{"compound": "tetragonal HfO2 (P42/nmc) whose cation sites are 12.5% Al and 6.25% Ti and whose O sites are 3.12% vacant for charge compensation", "system": "σ = 0, single SQS configuration, Hf26Al4Ti2O62", "method": "r2SCAN+rVV10", "remark": "not checked against measurements; the tetragonal cell is distorted, and is tetragonal only on average", "isotropic aggregate bulk modulus, (K_V + K_R)/2 [GPa]": 187, "Hill-averaged shear modulus [GPa]": 74}
{"compound": "α-cristobalite SiO2(101) surface with 4.9 single silanol groups per nm²", "system": "Al atom (bonded to 3 C, and to O of the surface) of intact adsorbed AlEt3, adsorbate coverage of 0.61 per nm²", "method": "PBEsol ΔSCF on r2SCAN+rVV10 geometries", "remark": "its lab check passed, but had no case like this; its calibration, in a metal, may not carry over", "aluminum 2p3/2 ionisation energy referred to the adsorbate-free surface's vacuum level after calibration against a single measured line [eV]": 77.45}
{"compound": "the reaction RhH(CO)4(g) + 2 H2O2(g) → Rh(s) + 4 CO2(g) + 5/2 H2(g)", "method": "RPBE//rev-vdW-DF2", "remark": "this method missed its lab check, putting depositions too far uphill", "reaction energy without zero-point or thermal corrections [eV]": -7.58, "reaction free energy at 200 °C with each gas at 1 bar [eV]": -9.52, "reaction free energy at 300 °C with each gas at 1 bar [eV]": -9.85, "reaction free energy at 400 °C with each gas at 1 bar [eV]": -10.18}
{"compound": "monoclinic IGZO", "space_group": "P2/m", "system": "manganese atom occupying a gallium lattice site (MnGa), Ga and Zn ordered in rows, charge 0, spin 2, about Cs symmetry, nucleus: Zn with 4 O at 1.97 to 2.03 Å, 3.13 Å from the atom with the most spin, mean of 2 alike", "method": "hybrid DFT (HSE06)", "remark": "the isotropic part lacks core polarization", "isotropic part of the zinc-67 hyperfine coupling [MHz]": 1.90, "⁶⁷Zn anisotropic hyperfine constant b (A∥ = a + 2b) [MHz]": 0.18}